Compound & Symmetry & System & Theory & Remark & Result & experiment \\
\hline
NbW2MoS8 & Pmm2, #25 & neutral molybdenum on the tungsten site (site 2 of 2), 24-site supercell & GFN1-xTB (tight binding) & - & density of electronic states g(E) within roughly 0.4 eV on either side of the Fermi level 0.321 states/eV per atom & - \\
Al2AsBi(11-20) surface & P3m1, #156 & d_slab = 12.8 Å & DFT (PBE) & - & mean nearest-neighbor separation 2.544 Å; distance between the top and bottom atomic planes of the slab 11.90 Å; minimum atomic pair distance r_min 2.439 Å & - \\
Y3ThP8 & Pm, #6 & - & DFT (PBEsol) & - & cell volume per atom 19.0 Å^3/atom & - \\
TaSn2S5Se & Cm, #8 & - & PBE+D3(BJ) & - & formation energy from the elements -0.67 eV atom⁻¹ & - \\
Cd3ZnSeS3 & Pmm2, #25 & arsenic replacing sulfur (next to 3 Cd and 1 Zn), site fraction 1/12 & DFT (PBE) & - & length of lattice vector a 4.160 Å; unit-cell edge length b 8.310 Å; lattice parameter c 5.908 Å; average distance from the dopant site to its 4 nearest neighbors 2.562 Å; ΔV_atom/V_atom 0.792 % & - \\
VCrTe3 & R-3, #148 & - & LAK & - & density of electronic states g(E) within roughly 0.4 eV on either side of the Fermi level 0.437 states/eV per atom; spin polarisation near the Fermi level 84.53 %; largest single-site spin moment (m_max) 3.446 Bohr magnetons & - \\
O1-NiO2 & P-3m1, #164 & 2D form, 2-layer & DFT (LDA) & - & ionization energy 8.39 eV & - \\
rocksalt NiO & - & aluminum replacing nickel, x_Al = 25% & DFT (PBEsol) & not the ground state & density of electronic states g(E) within roughly 0.4 eV on either side of the Fermi level 0.691 states/eV per atom & - \\
Zr3Si3N8 & C2, #5 & - & DFT (PBEsol) & - & average electron effective mass 0.69 m₀ & - \\
Ti2HfCN2 & P-3m1 & neutral C vacancy, 24-atom cell, from the pure elements & DFT (LDA) & - & E_f 1.23 eV & - \\
AlAg & P4/mmm, #123 & - & DFT (r2SCAN) & - & density of electronic states g(E) within roughly 0.4 eV on either side of the Fermi level 0.294 states/eV per atom & - \\
InScZnO4(11-20) surface & R3m, #160 & d_slab = 3.4 Å & DFT (PBEsol) & - & ionization energy 6.02 eV & - \\
CdCl2 & P-3m1, #164 & - & PBE+D3(BJ) & - & computed band gap 3.54 eV & CdCl2 (phase not stated): band gap = 6.7 eV (35 K, approximate, onset of interband transition above exciton peak, reflectance) \\
Ga3Al3As2PSb3 & P31m & (10-10) surface, 6.3 Å film & HSE06@PBE & - & computed minimum direct energy gap 1.393 eV & - \\
LiCuO & I4/mmm & (110) surface, 6.0 Å film & RPBE & - & ionization energy 3.90 eV & - \\
RuNiAl2 & P4/mmm, #123 & - & DFT (r2SCAN) & - & formation energy from the elements -0.74 eV atom⁻¹ & - \\
KO4Cl & Pnma, #62 & - & HSE06@PBE & - & computed minimum direct energy gap 7.896 eV & band gap = 6.0 eV (approximate value) \\
Sc3InN4 & P4/mmm & (110) surface, 11.3 Å film & DFT (PBE) & - & electron affinity (EA) 3.05 eV & - \\
AlIn3PAs3 & Pm, #6 & - & DFT (PBEsol) & - & formation energy from the elements -0.26 eV atom⁻¹ & - \\
In2Al3As5(11-20) surface & R3m, #160 & d_slab = 4.1 Å & DFT (LDA) & - & ionization energy 5.52 eV & - \\
MoSSe & P63mc, #186 & - & DFT (LDA) & - & computed minimum direct energy gap 1.598 eV & - \\
hcp Re(11-20) surface & P63/mmc, #194 & d_slab = 5.5 Å & DFT (LDA) & doubtful: it includes the strain energy of another functional's geometry & E_surf 3.68 J m-2 & - \\
delafossite CuInO2(10-10) surface & - & d_slab = 5.8 Å & RPBE & - & work function 5.39 eV & - \\
Ti2GeSi3 & C2221 & As substituting for Ge, 1 in 4 & RPBE & - & density of electronic states g(E) within roughly 0.4 eV on either side of the Fermi level 0.321 states/eV per atom & - \\